Compound; Case; Theory; Remark; Newly formed Si-N bond length in the product [Å]
amorphous Si3N4 surface with 4.3 NH2 nm⁻² and 4.3 NH nm⁻²; reaction N-H* + SiH2(NEt2)2 → N-SiH(NEt2)2* + H2 (SiH2(NEt2)2 = bis(diethylamino)silane), A = 2.33 nm² per cell; r2SCAN+rVV10; "its edge-sharing tetrahedra may be unusually reactive; one patch of a glass that a learned potential made; the slab has a lower form"; 1.72